Calculated properties

When the reaction [C4H10O2Si]H* + Ru(EtCp)2 → [C4H10O2Si]Ru(EtCp)* + EtCpH (Ru(EtCp)2 = bis(ethylcyclopentadienyl)ruthenium) at a full inhibitor layer of butyltrihydroxysilane (bound by Si(nBu)(OH)3 + H* → SiC4H11O2* + H2O; 2.8 per nm²) on amorphous SiO₂ film surface with an areal OH density of 4.1/nm² (1.45 nm² slab cell, gas phase at 10 Pa) is calculated with transition-state theory on HSE06-D3(BJ)//r2SCAN+rVV10 (remark: not checked against measurements; one patch of a glass that a learned potential made; the slab has a lower form; with estimated vibrations), the log10 of the desorption rate constant of the gaseous product in s⁻¹ at 250 °C is 8.2 and the log10 of the probability of reaction per gas-surface collision at 250 °C is -20.6.